Task: estimate the rev-vdW-DF2 result for CH3C(O)2CHC(CH3)O adsorbed on the Ir (100) facet.
Answer: minimum adsorbate–surface C–Ir distance 2.12 angstrom, minimum adsorbate–surface O–Ir distance 1.98 angstrom, maximum C-C bond length within the adsorbate 1.55 angstrom and d_max(C-O) within the adsorbate 1.51 angstrom

Q: What does rev-vdW-DF2 give for CO adsorbed on Si-terminated IrSi(011) (axes b < a < c) precovered with 2.5 Cl per nm² (1.57 nm² cell)?
A: The minimum adsorbate–surface C–Ir distance is 1.99 angstrom and the length of the C–O bond in the adsorbed state is 1.17 angstrom.